DFT results

According to Boltzmann equation in PET-MAD, on a structure that the potential relaxed and DFT didn't, CuGaGe<sub>2</sub>P<sub>4</sub> in I-4 (temperature: 300) has a coherence fraction κ<sub>C</sub>/κ<sub>L</sub> at 300 K (MLIP, BTE) of 0.0 %, a four-phonon scattering fraction for heat-carrying phonons at 300 K (BTE, MLIP) of 13 % and a MLIP-BTE mean free path Λ<sub>50</sub> at 50% thermal conductivity accumulation at 300 K of 325.6 nm. At the Boltzmann equation in PET-MAD, on a structure that the potential relaxed and DFT didn't level, Ba<sub>3</sub>CaB<sub>8</sub>S<sub>16</sub> in P422 (temperature: 300) shows a coherence fraction κ<sub>C</sub>/κ<sub>L</sub> at 300 K (MLIP, BTE) of 7 %, a four-phonon scattering fraction for heat-carrying phonons at 300 K (BTE, MLIP) of 6 % and a MLIP-BTE mean free path Λ<sub>50</sub> at 50% thermal conductivity accumulation at 300 K of 11.2 nm. According to Boltzmann equation in PET-MAD, on a structure that the potential relaxed and DFT didn't, KNi<sub>2</sub>ScO<sub>6</sub> in C2/m (temperature: 300) has a coherence fraction κ<sub>C</sub>/κ<sub>L</sub> at 300 K (MLIP, BTE) of 3 %, a four-phonon scattering fraction for heat-carrying phonons at 300 K (BTE, MLIP) of 10 % and a MLIP-BTE mean free path Λ<sub>50</sub> at 50% thermal conductivity accumulation at 300 K of 13.7 nm. According to Boltzmann equation in PET-OMat, on a structure that the potential relaxed and DFT didn't, TbAuTe2 in P212121 (temperature: 300) has a coherence fraction κ<sub>C</sub>/κ<sub>L</sub> at 300 K (MLIP, BTE) of 12 %, a four-phonon scattering fraction for heat-carrying phonons at 300 K (BTE, MLIP) of 9 % and a MLIP-BTE mean free path Λ<sub>50</sub> at 50% thermal conductivity accumulation at 300 K of 22.0 nm. At the Boltzmann equation in PET-MAD, on a structure that the potential relaxed and DFT didn't level, AlTaO<sub>4</sub> in I4<sub>1</sub>md (temperature: 300, grain: 20) shows a coherence fraction κ<sub>C</sub>/κ<sub>L</sub> at 300 K (MLIP, BTE) of 5 %, a four-phonon scattering fraction for heat-carrying phonons at 300 K (BTE, MLIP) of 5 %, a MLIP-BTE mean free path Λ<sub>50</sub> at 50% thermal conductivity accumulation at 300 K of 25.8 nm and a direction-averaged κ<sub>L</sub> for 20 nm grains at 300 K from the phonon BTE with an MLIP of 4.62 W/(m·K). At the Boltzmann equation in PET-MAD, on a structure that the potential relaxed and DFT didn't level, BaGe(BO<sub>3</sub>)<sub>2</sub> in R-3 (temperature: 300) shows a coherence fraction κ<sub>C</sub>/κ<sub>L</sub> at 300 K (MLIP, BTE) of 7 %, a four-phonon scattering fraction for heat-carrying phonons at 300 K (BTE, MLIP) of 13 % and a MLIP-BTE mean free path Λ<sub>50</sub> at 50% thermal conductivity accumulation at 300 K of 16.8 nm. At the Boltzmann equation in PET-MAD, on a structure that the potential relaxed and DFT didn't level, BaPdF<sub>6</sub> in R-3 (temperature: 300) shows a coherence fraction κ<sub>C</sub>/κ<sub>L</sub> at 300 K (MLIP, BTE) of 6 %, a four-phonon scattering fraction for heat-carrying phonons at 300 K (BTE, MLIP) of 14 % and a MLIP-BTE mean free path Λ<sub>50</sub> at 50% thermal conductivity accumulation at 300 K of 11.4 nm. At the Boltzmann equation in PET-MAD, on a structure that the potential relaxed and DFT didn't level, LiCu<sub>2</sub>TaS<sub>4</sub> in P-42m (temperature: 300) shows a coherence fraction κ<sub>C</sub>/κ<sub>L</sub> at 300 K (MLIP, BTE) of 2 %, a four-phonon scattering fraction for heat-carrying phonons at 300 K (BTE, MLIP) of 15 % and a MLIP-BTE mean free path Λ<sub>50</sub> at 50% thermal conductivity accumulation at 300 K of 75.3 nm. At the Boltzmann equation in PET-MAD, on a structure that the potential relaxed and DFT didn't level, ThOsTe<sub>3</sub> in Cmcm (temperature: 300) shows a coherence fraction κ<sub>C</sub>/κ<sub>L</sub> at 300 K (MLIP, BTE) of 3 %, a four-phonon scattering fraction for heat-carrying phonons at 300 K (BTE, MLIP) of 6 % and a MLIP-BTE mean free path Λ<sub>50</sub> at 50% thermal conductivity accumulation at 300 K of 26.9 nm. At the Boltzmann equation in PET-MAD, on a structure that the potential relaxed and DFT didn't level, Cs2MoO2F4 in Cm (temperature: 300) shows a coherence fraction κ<sub>C</sub>/κ<sub>L</sub> at 300 K (MLIP, BTE) of 25 %, a four-phonon scattering fraction for heat-carrying phonons at 300 K (BTE, MLIP) of 23 % and a MLIP-BTE mean free path Λ<sub>50</sub> at 50% thermal conductivity accumulation at 300 K of 5.3 nm. According to Boltzmann equation in PET-OMat, on a structure that the potential relaxed and DFT didn't, BaLaAgCl6 in P-6 (temperature: 300) has a coherence fraction κ<sub>C</sub>/κ<sub>L</sub> at 300 K (MLIP, BTE) of 26 %, a four-phonon scattering fraction for heat-carrying phonons at 300 K (BTE, MLIP) of 11 % and a MLIP-BTE mean free path Λ<sub>50</sub> at 50% thermal conductivity accumulation at 300 K of 7.1 nm. According to Boltzmann equation in PET-MAD, on a structure that the potential relaxed and DFT didn't, Ca<sub>3</sub>Be<sub>2</sub>As<sub>4</sub> in C2/m (temperature: 300) has a coherence fraction κ<sub>C</sub>/κ<sub>L</sub> at 300 K (MLIP, BTE) of 6 %, a four-phonon scattering fraction for heat-carrying phonons at 300 K (BTE, MLIP) of 10 % and a MLIP-BTE mean free path Λ<sub>50</sub> at 50% thermal conductivity accumulation at 300 K of 13.6 nm.